| compound | case | method | remark | result |
|---|---|---|---|---|
| solid Zr(C7H7)(C5H4Me) (C7H7 has SMILES C1=CC=C[CH-]C=C1) | molecular crystal, space group P21/c, 4 formula units per primitive cell | rev-vdW-DF2 | this method missed its lab check on differences between like compounds; melting and decomposition are ignored; this method overstates metal-organics' vapor pressures, on average over tenfold; a very soft mode may overstate the entropy and pressure; this functional's sublimation energies depend on the pseudopotentials | base-10 logarithm of the vapor pressure in Pa at 50 °C -0.5; base-10 logarithm of the vapor pressure in Pa at 100 °C 1.7; base-10 logarithm of the vapor pressure in Pa at 150 °C 3.3 |
| solid Os(C9H12)(acac)2 (C9H12 has SMILES C1=CC2CC=CC(C1)C2) | molecular solid, space group: P1̄, formula units per primitive cell: 2, packing: hypothetical, from the Ru analog | PBE0-D4//rev-vdW-DF2 | the same calculation in rev-vdW-DF2 missed its lab check on differences between like compounds; melting and decomposition are ignored; this method overstates metal-organics' vapor pressures, on average over tenfold | base-10 logarithm of the vapor pressure in Pa at 25 °C -2.5; base-10 logarithm of the vapor pressure in Pa at 125 °C 2.6; base-10 logarithm of the vapor pressure in Pa at 175 °C 4.3; base-10 logarithm of the vapor pressure in Pa at 225 °C 5.6; temperature for a sublimation pressure of 1 Torr 386 K |
| solid Mg(C2H12B2N)2(thf) (C2H12B2N has SMILES [BH3-][N+]([BH3-])(C)C) | molecular crystal, space group Cc, 2 formula units per primitive cell | rev-vdW-DF2 | this method missed its lab check on differences between like compounds; melting and decomposition are ignored; this method overstates metal-organics' vapor pressures, on average over tenfold; this functional's sublimation energies depend on the pseudopotentials | base-10 logarithm of the vapor pressure in Pa at 25 °C -4.0; base-10 logarithm of the vapor pressure in Pa at 100 °C 0.2; base-10 logarithm of the vapor pressure in Pa at 150 °C 2.1; base-10 logarithm of the vapor pressure in Pa at 200 °C 3.6; temperature for a sublimation pressure of 1 Torr 424 K |
| solid In(C4H10NO)(Me)2 (C4H10NO has SMILES CNCCC[O-]) | molecular crystal, space group P21, 2 formula units per primitive cell, hypothetical packing copied from the Ga analogue | r2SCAN-D4//rev-vdW-DF2 | the same calculation in rev-vdW-DF2 missed its lab check on differences between like compounds; melting and decomposition are ignored; this method overstates metal-organics' vapor pressures, on average over tenfold; the real compound may be bridged, and far less volatile | base-10 logarithm of the vapor pressure in Pa at 100 °C 0.9 |
| solid C9H27Ge3P (SMILES [CH3][Ge]([CH3])([CH3])[P]([Ge]([CH3])([CH3])[CH3])[Ge]([CH3])([CH3])[CH3]) | molecular solid, space group: P21/c, formula units per primitive cell: 4, packing: hypothetical, from the Si analog | PBE0-D4//rev-vdW-DF2 | the same calculation in rev-vdW-DF2 missed its lab check on differences between like compounds; melting and decomposition are ignored | base-10 logarithm of the vapor pressure in Pa at 0 °C 0.3; base-10 logarithm of the vapor pressure in Pa at 25 °C 1.6; base-10 logarithm of the vapor pressure in Pa at 50 °C 2.7; base-10 logarithm of the vapor pressure in Pa at 100 °C 4.5; temperature for a sublimation pressure of 1 Torr 309 K |
| solid Bi2(Et)4 | molecular solid, P21/c, 2 f.u. per primitive cell | rev-vdW-DF2 | this method missed its lab check on differences between like compounds; melting and decomposition are ignored; this method overstates metal-organics' vapor pressures, on average over tenfold; this functional's sublimation energies depend on the pseudopotentials | base-10 logarithm of the vapor pressure in Pa at 0 °C -0.7; base-10 logarithm of the vapor pressure in Pa at 25 °C 0.8; base-10 logarithm of the vapor pressure in Pa at 50 °C 2.1; base-10 logarithm of the vapor pressure in Pa at 100 °C 4.2; temperature for a sublimation pressure of 1 Torr 323 K |
| solid C10H20ClN2Sb (SMILES CC(C)(C)[N]1C=C[N](C(C)(C)C)[Sb]1[Cl]) | crystalline molecular solid, Pbca phase, Z = 8 per primitive cell | r2SCAN-D4//rev-vdW-DF2 | the same calculation in rev-vdW-DF2 missed its lab check on differences between like compounds; melting and decomposition are ignored; the crystal's bond lengths may be wrong, to judge by measurements; the molecule's bonding changes as it leaves the crystal | base-10 logarithm of the vapor pressure in Pa at 25 °C -1.2; base-10 logarithm of the vapor pressure in Pa at 100 °C 2.3; base-10 logarithm of the vapor pressure in Pa at 150 °C 3.9; base-10 logarithm of the vapor pressure in Pa at 200 °C 5.1; temperature for a sublimation pressure of 1 Torr 370 K |
| solid Hf(C8H13O3)4 (C8H13O3 has SMILES CC([O-])=CC(=O)OC(C)(C)C) | molecular solid, space group: I41/a, formula units per primitive cell: 2, packing: hypothetical, from the Zr analog | PBE0-D4//rev-vdW-DF2 | the same calculation in rev-vdW-DF2 missed its lab check on differences between like compounds; melting and decomposition are ignored; this method overstates metal-organics' vapor pressures, on average over tenfold; a very soft mode may overstate the entropy and pressure | base-10 logarithm of the vapor pressure in Pa at 25 °C -6.8; base-10 logarithm of the vapor pressure in Pa at 200 °C 3.6 |
| solid Pt(C10H5F7NO)2 (C10H5F7NO has SMILES [O-]C(=Cc1ccccn1)C(F)(F)C(F)(F)C(F)(F)F) | molecular solid, space group: P21/c, formula units per primitive cell: 2, packing: hypothetical, from the Pd analog | r2SCAN+rVV10//rev-vdW-DF2 | the same calculation in rev-vdW-DF2 missed its lab check on differences between like compounds; melting and decomposition are ignored; a very soft mode may overstate the entropy and pressure | base-10 logarithm of the vapor pressure in Pa at 25 °C -13.2; base-10 logarithm of the vapor pressure in Pa at 175 °C -2.6; base-10 logarithm of the vapor pressure in Pa at 225 °C -0.6; base-10 logarithm of the vapor pressure in Pa at 275 °C 1.1; temperature for a sublimation pressure of 1 Torr 582 K |
| solid Ag(C8H23Si3)(C11H20N2) (C8H23Si3 has SMILES CC[Si-]([Si](C)(C)C)[Si](C)(C)C, C11H20N2 has SMILES CC(C)(C)n1[c-][n+](C(C)(C)C)cc1) | molecular crystal, space group P-1, 2 formula units per primitive cell | PBE0-D4//rev-vdW-DF2 | the same calculation in rev-vdW-DF2 missed its lab check on differences between like compounds; melting and decomposition are ignored; this method overstates metal-organics' vapor pressures, on average over tenfold; a very soft mode may overstate the entropy and pressure | base-10 logarithm of the vapor pressure in Pa at 150 °C 3.0; base-10 logarithm of the vapor pressure in Pa at 200 °C 4.7; base-10 logarithm of the vapor pressure in Pa at 250 °C 6.1 |
| solid Hf2(C6H15NSi)2(NMe2)4 (C6H15NSi has SMILES CC(C)(C)[Si](C)(C)[N-2]) | molecular solid, P21/c, 2 f.u. per primitive cell | r2SCAN+rVV10//rev-vdW-DF2 | the same calculation in rev-vdW-DF2 missed its lab check on differences between like compounds; melting and decomposition are ignored | base-10 logarithm of the vapor pressure in Pa at 25 °C -7.6; base-10 logarithm of the vapor pressure in Pa at 125 °C -0.6; base-10 logarithm of the vapor pressure in Pa at 175 °C 1.7; base-10 logarithm of the vapor pressure in Pa at 225 °C 3.5; temperature for a sublimation pressure of 1 Torr 459 K |
| solid Ga2(C4H7O3)2(Me)4 (C4H7O3 has SMILES COC(=O)C(C)[O-]) | crystal type: molecular, space group: P21, formula units per primitive cell: 2 | r2SCAN-D4//rev-vdW-DF2 | the same calculation in rev-vdW-DF2 missed its lab check on differences between like compounds; melting and decomposition are ignored; this method overstates metal-organics' vapor pressures, on average over tenfold | base-10 logarithm of the vapor pressure in Pa at 25 °C -0.7; base-10 logarithm of the vapor pressure in Pa at 50 °C 0.8; base-10 logarithm of the vapor pressure in Pa at 100 °C 3.1; base-10 logarithm of the vapor pressure in Pa at 150 °C 4.9; temperature for a sublimation pressure of 1 Torr 350 K |